DFT results

Within r²SCAN, YCd2 (Cmmm) is found to have a shear modulus of 22 GPa and a Young's modulus of 59 GPa.
CaLa₄MgAg₄ (P4/m, no. 83) was studied in r²SCAN, where its shear modulus equals 16 GPa and its Young's modulus equals 43 GPa.
CaRh₄Be₂Ge₂ (I4/mmm, no. 139) was studied in r²SCAN, where its shear modulus equals 69.5 GPa and its Young's modulus equals 179 GPa.
Rb2MnF5 (P4/mmm) was studied in r2SCAN+rVV10, where its shear modulus equals 15 GPa and its Young's modulus equals 37 GPa.
Mo₃B₂ (Cmmm, no. 65) was studied in r²SCAN, where its shear modulus equals 189 GPa and its Young's modulus equals 472 GPa.
VNiBe (Pnma, no. 62) was studied in r²SCAN, where its shear modulus equals 96 GPa and its Young's modulus equals 248 GPa.
Rb₂S (P6̄2m, no. 189) was studied in r2SCAN+rVV10, where its shear modulus equals 10 GPa and its Young's modulus equals 25 GPa.
Y₂VO₄(PO₄) (I4̄m2, no. 119) was studied in r2SCAN+U, where its shear modulus equals 57 GPa and its Young's modulus equals 150 GPa.
Within r²SCAN, D022 MoNi₃ is found to have a shear modulus of 102 GPa and a Young's modulus of 269 GPa.
CsAuF₆ (R3̄, no. 148) was studied in r²SCAN, where its shear modulus equals 6 GPa and its Young's modulus equals 16 GPa.
LaY4N5 (R-3m) was studied in r²SCAN, where its shear modulus equals 111.7 GPa and its Young's modulus equals 272 GPa.
Within r²SCAN, V₂Mn₄AlSi (P4/mmm, no. 123) is found to have a shear modulus of 81 GPa and a Young's modulus of 198 GPa.
Within r²SCAN, Li6LuP3 (P-3m1) is found to have a shear modulus of 36.1 GPa and a Young's modulus of 74 GPa.
TbTa₂B₆ (P6/mmm, no. 191) was studied in GGA-PBE, where its shear modulus equals 197.6 GPa and its Young's modulus equals 471 GPa.
Within r²SCAN, Mo3B (Cmcm) is found to have a shear modulus of 156 GPa and a Young's modulus of 398 GPa.
Within r2SCAN+rVV10, RbMnO₂ (Cmcm, no. 63) is found to have a shear modulus of 17.4 GPa and a Young's modulus of 45.3 GPa.
LaPtAs (P6₃/mmc, no. 194) was studied in r²SCAN, where its shear modulus equals 45 GPa and its Young's modulus equals 119 GPa.
VNiB₂ (Pnma, no. 62) was studied in r²SCAN, where its shear modulus equals 141 GPa and its Young's modulus equals 358 GPa.
Within r²SCAN, LiNbO3-type MgTiO₃ (R3c, no. 161) is found to have a shear modulus of 89.7 GPa and a Young's modulus of 230 GPa.
V₃Re₅ (Cmmm, no. 65) was studied in GGA-PBE, where its shear modulus equals 145 GPa and its Young's modulus equals 376 GPa.
Within GGA-PBE, BeZrF6 (Fm-3m) is found to have a shear modulus of 39 GPa and a Young's modulus of 103 GPa.
fluorite-type GdH₂ was studied in r²SCAN, where its shear modulus equals 51 GPa and its Young's modulus equals 127 GPa.
In experiments on MoB2 (phase not stated), the Young's modulus is 569 GPa. Within GGA-PBE, α-MoB₂ (P6/mmm, no. 191) is found to have a shear modulus of 165 GPa and a Young's modulus of 420 GPa.
Within r²SCAN, W₉In (P4/mmm, no. 123) is found to have a shear modulus of 128 GPa and a Young's modulus of 330 GPa.